First-principles data

elementary step RuCl2(CO)2* → RuCl2(CO)* + CO* on Ru(0001) at an N precoverage of 5.9 nm⁻², surface cell area 1.02 nm² by harmonic transition-state theory on r2SCAN+rVV10//rev-vdW-DF2 (remark: the same calculation in rev-vdW-DF2 missed its lab check on clean surfaces' barriers; the barrier may be too high, as the path starts above the reactants' lowest state; the saddle has no imaginary mode on a rigid slab) => log10 of the forward rate constant in s⁻¹ at 200 °C 0.8, log10 of the forward rate constant in s⁻¹ at 300 °C 2.8, log10 of the forward rate constant in s⁻¹ at 400 °C 4.2
the reaction SiCl* → Cl* + Si* on Mo(111) by harmonic transition-state theory on optB88-vdW//rev-vdW-DF2 (remark: the same calculation in rev-vdW-DF2 missed its lab check on barriers; no saddle was found on the path) => log10 of the forward rate constant in s⁻¹ at 200 °C 13.0, log10 of the forward rate constant in s⁻¹ at 300 °C 13.1, log10 of the forward rate constant in s⁻¹ at 400 °C 13.1, log10 kb (s⁻¹ per site, unit coverages) at 300 °C 2.0